First-principles data

compound  space group  system  theory  remark  static dielectric constant ε_0  expt.
CdZn3SeTe3  No. 38  (010) in-plane biaxial strain of -0.5%  PBEsol  doubtful  11.5  -
CdIn2SeTe3  No. 1  -  r2SCAN  -  11.2  -
LiO (lithium peroxide)  No. 136  -  r2SCAN  -  5.5  -
KGeO6I  No. 149  uniaxial strain ε = -1.2% along [1-100]  PBEsol  -  7.5  -
CdLuAlSe3Te  No. 1  -  r2SCAN  -  8.6  -
Lu3ScS4F4  No. 107  -  PBEsol  doubtful  19.4  -
MgTe (magnesium telluride)  No. 136  pressurized to 1.5 GPa  r2SCAN  -  6.9  MgTe (β, wurtzite, P63mc) at ambient pressure: static permittivity = 6.1
Mg2KGaS4  I-42m  on the lattice of Mg2AgGaS4  r2SCAN  -  6.0  -
lithium cadmium bismuth fluoride (LiCdBiF6)  No. 143  -  PBEsol  doubtful: two programs disagree under PBEsol  24.9  -
chalcopyrite lithium gallium selenide  -  -  r2SCAN+D4  -  8.0  -
Lu2Al2GaN5  R-3m  -  PBEsol  -  38.0  -
K2ScSbTe3S  Pm  -2.4% uniaxial strain along [001]  PBEsol  -  21.6  -